Simulation summary

At the DFT-PBE level, the (100) surface of Ti2SiGe3 in C2 (4.3 Å film) shows a N(E) within ~0.2 eV of EF of 0.786 states/eV per atom.

At the r²SCAN+rVV10 level, a two-dimensional (2D) nanosheet of TiSnSe2Te2 in Pm (1L) shows a N(E) within ~0.2 eV of EF of 0.191 states/eV per atom.

At the DFT-PBEsol level, the AgCu (11-20) surface in R-3m (5.5 Å thick film) shows a N(E) within ~0.2 eV of EF of 0.401 states/eV per atom.

At the DFT-PBEsol level, the cubic zirconium(III) nitride (110) surface (11.4 Å thick film) shows a N(E) within ~0.2 eV of EF of 0.412 states/eV per atom.

At the PBE+U level, a two-dimensional (2D) nanosheet of V2CO2 in I-4m2 (thickness of 3 layers) shows a N(E) within ~0.2 eV of EF of 0.161 states/eV per atom, a spin polarization near the Fermi level of 71.20 % and a maximum local spin moment of 1.070 μB.

According to PW91, GaAlNAs in R3m has a N(E) within ~0.2 eV of EF of 0.151 states/eV per atom and a mean magnitude of the group velocity on the Fermi surface of 4.766 10⁵ m/s.

At the DFT-PBE level, PtPdSi2 in Pmn21 shows a N(E) within ~0.2 eV of EF of 0.242 states/eV per atom.

At the AM05 level, MoNiSi in F-43m shows a N(E) within ~0.2 eV of EF of 1.125 states/eV per atom, a mean magnitude of the group velocity on the Fermi surface of 1.969 10⁵ m/s, a spin polarization near the Fermi level of 19.17 % and a maximum local spin moment of 0.925 μB.